Calculated properties

formula, system, functional, remark, result
non-crystalline SiO2 with 4.1 surface OH groups per square nanometer, "reaction [C8H11O2Si]* + Ru(tmm)(CO)3 → [C8H11O2Si]Ru(tmm)(CO)2* + CO (Ru(tmm)(CO)3 = tricarbonyl(trimethylenemethane)ruthenium) at a full inhibitor layer of trimethoxy(phenyl)silane (bound by SiPh(OMe)3 + H* → SiC8H11O2* + CH4O; 2.1 per nm²), 1.45 nm² surface unit cell", r²SCAN+rVV10, not checked against measurements; an unconfirmed saddle; one patch of a glass that a learned potential made; the slab has a lower form, transition-state energy (relative to the separated reactants) 1.14 eV; activation barrier (from the adsorbed state) 1.82 eV
bare tungsten(110), "reaction HfCl4 → HfCl3* + Cl* at a full inhibitor layer of butylamine (bound by BuNH2 → C4H10N* + ½ H2; 6.1 per nm²), less one molecule per cell,, 1.48 nm² surface unit cell", optB88-vdW//r²SCAN+rVV10, "not checked against measurements; from a constrained structure, not a true saddle; the inhibitors move aside, over an unknown barrier; the top may be a constrained point on the way into the layer", "transition-state energy (relative to the separated reactants) 1.59 eV; shift of the transition-state energy by the inhibitor (inhibited less uninhibited surface, each at its best site) 4.04 eV"
amorphous Si3N4 with 4.3 NH2 and 4.3 NH per nm², "reaction [C5H7O2]* + Ti(NMe2)4 → NMe2* + [C5H7O2]Ti(NMe2)3 (Ti(NMe2)4 = tetrakis(dimethylamido)titanium) at a full inhibitor layer of acetylacetone (enol) (bound by Hacac + NH2* → C5H7O2* + NH3; 3.4 per nm²), 1.16 nm² cell", ωB97M-V//r²SCAN+rVV10, "not checked against measurements; from a constrained structure, not a true saddle; its edge-sharing tetrahedra may be unusually reactive; one patch of a glass that a learned potential made; the slab has a lower form", transition-state energy (relative to the separated reactants) 4.61 eV; activation barrier (from the adsorbed state) 5.43 eV
bare ruthenium(0001), "reaction [C2H3O2]* + HfI4 → I* + [C2H3O2]HfI3* at a full inhibitor layer of acetic acid (bound by AcOH → C2H3O2* + ½ H2; 7.6 per nm²), less one molecule per cell,, 1.57 nm² surface unit cell", r²SCAN+rVV10, not checked against measurements; a higher saddle may lie on the way; the top may be a constrained point on the way into the layer, transition-state energy (relative to the separated reactants) 0.16 eV